Calculated properties

Task: estimate the PET-OMat-S (machine-learned potential) result for CuAuAg6In4 (Cm).
Answer: minimum optical phonon frequency ω_min at the Γ point (imaginary modes negative) 30.52 1/cm